crystal & symmetry & method & result \\
\hline
Ta$_{2}$Cr$_{4}$Si$_{5}$ & Ibam & DFT (r2SCAN) & Ta 5d projected DOS at the Fermi level (states/eV per Ta atom) 0.66; Cr 3d projected DOS at the Fermi level (states/eV per Cr atom) 0.93; Si 3p projected DOS at the Fermi level (states/eV per Si atom) 0.075 \\
SrMg$_{2}$Ag$_{4}$ & I4/mmm & DFT (r2SCAN) & Sr 4d projected DOS at the Fermi level (states/eV per Sr atom) 0.70; Ag 4d projected DOS at the Fermi level (states/eV per Ag atom) 0.031 \\
CaFeO3 & Pnma & r2SCAN+U & Ca 3d projected DOS at the Fermi level (states/eV per Ca atom) 0.005; Fe 3d projected DOS at the Fermi level (states/eV per Fe atom) 0.12; O 2p projected DOS at the Fermi level (states/eV per O atom) 0.14 \\
CeCoC$_{2}$ & Cc & DFT (r2SCAN) & Ce 5d projected DOS at the Fermi level (states/eV per Ce atom) 0.29; Ce 4f projected DOS at the Fermi level (states/eV per Ce atom) 1.73; Co 3d projected DOS at the Fermi level (states/eV per Co atom) 0.37; C 2p projected DOS at the Fermi level (states/eV per C atom) 0.077 \\